According to r2SCAN, averaged at 300 K, over all directions, P₃Re [No. 62] has a mean hole mass of 0.56 mₑ. At the r2SCAN level, ScPt2Si [Pnma] shows a logarithmic mean energy of the phonons that couple in r2SCAN of 13.3 meV and a product of λ and the phonons' mean square energy in r2SCAN of 142 meV². At the DD-RSH-CAM with spin-orbit coupling level, Zn5SeS4 [I-4m2] shows a computed band gap of 3.62 eV. According to r2SCAN+U, Fe3Al2Si3O12 [Ia-3d] has a lowest optical vibration at Γ of 103 cm⁻¹. According to r2SCAN+rVV10, a chalcopyrite As₂BeSn(211) slab has a surface energy of 1.02 J/m2. According to r2SCAN0, Mg₃Te₄Zn [No. 215] has a net moment of 0.00 μB/atom. According to r2SCAN, CaGaP [No. 62] has a shear modulus of 37 GPa and a Young's modulus of 91 GPa. At the HSE06 level, CaCd₇O₈ [No. 187] (temperature: 300) shows a lattice thermal conductivity along c at 300 K by the Boltzmann equation in HSE06 of 16.94 W/(m K).